Within rev-vdW-DF2, the band of the C-C stretch of CH bonded to two C and Hf (the lower in wavenumber of 2 such; 2 modes per cell) at the reacting site after the step O-H* + HfCp2Me2 → O-Hf(C5H5)2Me* + CH4 on α-cristobalite SiO2(101) slab bearing 4.9 single silanols (≡Si-OH) per square nanometer of surface (1.6 nm² cell) (remark: the product may have lower forms) is found to have a ⟨d⟩ of the stretching bonds of 1.420 angstrom.